crystal & symmetry & functional & valence energy difference E(3+) − E(2+) [eV per ion] & relative volume decrease for the 2+ → 3+ valence transition [%] \\
\hline
Tm3CS2 & Immm, #71 & r2SCAN+U & -1.82 & 15.3 \\